{"formula": "the reaction cyclo[CCHCHCHCHCH]* + O* → cyclo[CCCHCHCHCH]* + OH* on Mo(110)", "xc": "rev-vdW-DF2", "remark": "not checked against measurements", "reaction energy (each species adsorbed separately) [eV]": 0.79}
{"formula": "gaseous Hf(O)H", "case": "name: hydridooxohafnium", "xc": "ωB97M-V//ωB97X-D3(BJ)", "change in the cation's energy on relaxing from the neutral's geometry (the cation is rearranged) [eV]": -0.25, "change in the anion's energy on relaxing from the neutral's geometry [eV]": -0.03}
{"formula": "the reaction MoO(NH2)Cl* → MoO(NH)Cl* + H* on Mo/N-terminated β-Mo2N(001)", "xc": "RPBE//rev-vdW-DF2", "activation barrier from the adsorbed reactant [eV]": 1.38}
{"formula": "reaction Pt(CH3)2(cod)(g) + 1/3 Si3H8(g) → PtSi(s) + 5 C2H2(g) + 16/3 H2(g)", "case": "cod: 1,5-cyclooctadiene", "xc": "optB88-vdW//rev-vdW-DF2", "remark": "this method missed its lab check, putting depositions too far uphill", "electronic reaction energy [eV]": 10.86, "reaction free energy with each gas at 1 bar (200 °C) [eV]": 3.34, "reaction free energy with each gas at 1 bar (300 °C) [eV]": 2.05, "reaction free energy with each gas at 1 bar (400 °C) [eV]": 0.74}
{"formula": "Gd-doped wurtzite GaN with Gd on 33.3% of cation sites", "case": "(0001) film at 0% biaxial strain, one quasi-random Ga32Gd16N48 cell, single domain", "xc": "DFT-PBEsol", "remark": "not checked against measurements", "piezoelectric constant e33 [C/m²]": 1.62, "piezoelectric constant e31 [C/m²]": -0.65, "piezoelectric constant e15 [C/m²]": -0.35, "piezoelectric constant e31,f of a clamped film [C/m²]": -1.51}
{"formula": "isolated neutral V–Br diatomic system", "case": "lowest electronic state found, spin-unrestricted", "xc": "scalar-relativistic r2SCAN", "net number of unpaired spins (0.6 Å apart)": 0.00, "net number of unpaired spins (0.7 Å apart)": 2, "net number of unpaired spins (0.8 Å apart)": 2, "net number of unpaired spins (0.9 Å apart)": 2, "net number of unpaired spins (1 Å apart)": 4, "net number of unpaired spins (1.1 Å apart)": 6}
{"formula": "gaseous RhOF", "case": "name: fluorooxorhodium", "xc": "binary-encounter-Bethe (BEB) theory on Hartree-Fock orbitals with an ωB97M-V threshold", "remark": "not checked against measurements; Hartree-Fock's electronic state may differ from DFT's", "electron-impact ionization rate coefficient (Maxwellian electrons, kT = 2 eV) [m³/s]": 8.1e-17, "electron-impact ionization rate coefficient (Maxwellian electrons, kT = 3 eV) [m³/s]": 8.2e-16, "electron-impact ionization rate coefficient (Maxwellian electrons, kT = 5 eV) [m³/s]": 6.4e-15, "electron-impact ionization rate coefficient (Maxwellian electrons, kT = 10 eV) [m³/s]": 3.9e-14}
{"formula": "the gas-phase dissociative electron attachment e⁻ + GaMe2(NHtBu) → GaMe(NHtBu)⁻ + CH3", "xc": "r2SCAN-D4//ωB97X-D3(BJ)", "remark": "not checked against measurements", "thermochemical threshold energy at 0 K [eV]": 1.83}
{"formula": "monoclinic HfO2", "sg": "P21/c", "case": "Ti on Hf's site next to a vacancy of O, charge +1, spin 1/2, on the O site with 3 Hf at a mean 2.08 Å, about C1 symmetry, nucleus: Ti with 6 O at 1.96 to 2.28 Å, part of the defect and with the most spin", "xc": "DFT-HSE06", "remark": "transition-metal guests' couplings missed their lab check; the orbital term is left out, and may be large", "axial ⁴⁷Ti hyperfine coupling b (A∥ = a + 2b) [MHz]": 16.5}
{"formula": "wurtzite GaN", "sg": "P63mc", "case": "Cl on N's site, charge +2, no free-carrier scattering, 1e20 defects/cm³", "xc": "r2SCAN + T-matrix and Boltzmann transport", "remark": "this method missed its lab check on dopants that give free carriers", "mean phonon-defect scattering rate from the mass change alone (1 THz) [ns⁻¹]": 0.0042, "mean phonon-defect scattering rate from the mass change alone (1.5 THz) [ns⁻¹]": 0.022, "mean phonon-defect scattering rate from the mass change alone (2 THz) [ns⁻¹]": 0.069, "mean phonon-defect scattering rate from the mass change alone (3 THz) [ns⁻¹]": 0.39, "mean phonon-defect scattering rate from the mass change alone (4 THz) [ns⁻¹]": 1.7, "mean phonon-defect scattering rate from the mass change alone (6 THz) [ns⁻¹]": 1.9}
{"formula": "reaction Ni(PF3)4(g) + SiH3CH3(g) → NiSi(s) + 4 PF3(g) + H2(g) + CH4(g)", "xc": "RPBE//rev-vdW-DF2", "remark": "this method missed its lab check, putting depositions too far uphill", "electronic reaction energy [eV]": 0.19, "reaction free energy with each gas at 1 bar (200 °C) [eV]": -2.73, "reaction free energy with each gas at 1 bar (300 °C) [eV]": -3.29, "reaction free energy with each gas at 1 bar (400 °C) [eV]": -3.84}
{"formula": "gas-phase dissociative ionization e⁻ + InMe2(hfac) → InMe2⁺ + hfac + 2 e⁻", "case": "hfac: hexafluoroacetylacetonato", "xc": "B2GP-PLYP-D3(BJ)//ωB97X-D3(BJ)", "remark": "not checked against measurements", "thermochemical threshold energy at 0 K [eV]": 10.43}